Computed values

trigonal Mg3Ag2Ga4Al2 [P-3m1], Vac(Mg)^{×} center (13-fold site), periodic cell with 44 atoms by r2SCAN -> average DOS within approximately ±0.4 eV of the Fermi level 0.272 states/eV per atom
orthorhombic Y5Ni2Te [Fmmm] by r2SCAN -> average DOS within approximately ±0.4 eV of the Fermi level 0.884 states/eV per atom
orthorhombic La2Ir3ZnGe4 [C222], Vac(Ge)^{×} center (site 1 of 3), periodic cell with 30 atoms by vdW-DF-C09 -> average DOS within approximately ±0.4 eV of the Fermi level 0.526 states/eV per atom
orthorhombic Si4C3Ge [Pmn21] by v2-sregTM -> average DOS within approximately ±0.4 eV of the Fermi level 0.123 states/eV per atom
orthorhombic CsScUSe5 [Cmcm], Sc(i)^{×} center, periodic cell with 32 atoms by PBEsol+SOC -> average DOS within approximately ±0.4 eV of the Fermi level 0.870 states/eV per atom, total spin magnetic moment of the cell 8.525 μB, highest spin moment of any atom 1.985 μB, magnitude of the largest atomic orbital magnetic moment 3.027 μB
tetragonal BaPbNb2O6 [P4/mmm] by PBEsol -> average DOS within approximately ±0.4 eV of the Fermi level 0.294 states/eV per atom
CuCd6InO8 [P-42m], neutral O vacancy (next to 3 Cd and 1 Cu), 32-atom cell by PBEsol -> average DOS within approximately ±0.4 eV of the Fermi level 0.269 states/eV per atom, near-E_F spin polarization -18.56 %, total spin magnetic moment of the cell 0.303 μB, highest spin moment of any atom 0.244 μB
MnB2 [P6/mmm], Si substituting for Mn, 1 in 8 by HSE06 (remark: not the ground state) -> average DOS within approximately ±0.4 eV of the Fermi level 0.230 states/eV per atom, near-E_F spin polarization 45.52 %, total spin magnetic moment of the cell 21.95 μB, highest spin moment of any atom 3.316 μB
hexagonal LaAg3Zn2 [P6/mmm], Vac(Zn)^{×} center, periodic cell with 36 atoms by r2SCAN+SOC -> average DOS within approximately ±0.4 eV of the Fermi level 0.561 states/eV per atom
tetragonal RuIn2 [P4/mmm], Ru(In)^{×} center, periodic cell with 24 atoms by HSE06 -> average DOS within approximately ±0.4 eV of the Fermi level 0.399 states/eV per atom
rhombohedral Sc2GeTe [R3m] by LDA -> average DOS within approximately ±0.4 eV of the Fermi level 0.414 states/eV per atom
MgYAlGe2 [P3m1], Li substituting for Mg, 25% Li by HSE06 -> average DOS within approximately ±0.4 eV of the Fermi level 0.162 states/eV per atom
hexagonal PtAu15 [P-6m2], N(i)^{×} center, periodic cell with 32 atoms by HSE06 -> average DOS within approximately ±0.4 eV of the Fermi level 0.292 states/eV per atom
tetragonal ZrTa2Ir9 [P4/mmm], Vac(Ir)^{×} center (site 4 of 4), periodic cell with 24 atoms by r2SCAN -> average DOS within approximately ±0.4 eV of the Fermi level 0.568 states/eV per atom
monoclinic Y4RuIr [C2/c] by HSEsol -> average DOS within approximately ±0.4 eV of the Fermi level 0.618 states/eV per atom
monoclinic Zr4GaGe7 [C2], Zn(Ga) center, 1 in every 4 substituted by PBEsol -> average DOS within approximately ±0.4 eV of the Fermi level 0.244 states/eV per atom